- amorphous InGaZnO4 of low density (5.53 g/cm³), O atom (bonded to 1 In, 1 Ga and 1 Zn; 3.85 Å from the defect) at interstitial H (charge -1; as a hydroxyl; nearest metals Ga at 2.3 Å, Zn at 2.6 Å, In at 2.8 Å, In at 2.8 Å and Zn at 2.9 Å): LAK on r2SCAN geometries (remark: such values missed their lab check; a learned potential made the glass; it may ionize in a larger cell; metals trap two of the electrons, and in HSE06 such forms are almost never as stable as charge +1; includes a lasting rearrangement of the glass) C_Q(¹⁷O) 5.10 MHz